First-principles data

* UCo4Pb (space group F-43m): PET-OMat-S (machine-learned potential) ΔEf 0.04 eV per atom
* IrNi2Si6 (space group I4/mmm): r2SCAN meta-GGA N(E) within ~0.2 eV of EF 0.152 states/eV per atom